Calculated properties

compound, method, activation energy from the adsorbed reactant [eV]
surface reaction cyclo[C(C(C)(CH))CCC(CH3)(O)CHCH](a) → cyclo[C(C(C)2)CCC(CH3)(O)CHCH](a) + H(a) on the Ru(10-11) facet, RPBE//rev-vdW-DF2, 0.99